DFT results

A surface Hf atom (bonded to 7 O; 2.0 Å below the adsorbate-free surface's top heavy atom) beside reacted HF (split into F (on Hf) and H (on O)) on hydroxyl-terminated monoclinic HfO₂ (1̄11) (terminal OH: 2.3 nm⁻², bridging OH: 2.3 nm⁻², H₂O: 2.3 nm⁻²) (at a coverage of 0.76/nm²) was studied in r2SCAN ΔSCF on r2SCAN+rVV10 geometries (remark: its lab check passed, but had no case like this; other products may be lower; less sure for a transition metal in a compound), where its core-level Hf 4f7/2 binding-energy shift (relative to the substrate's own line) equals 0.27 eV, its initial-state part of the Hf 4f7/2 shift (relative to the substrate's own line) equals 0.11 eV and its final-state (screening) part of the Hf 4f7/2 shift (relative to the substrate's own line) equals 0.16 eV.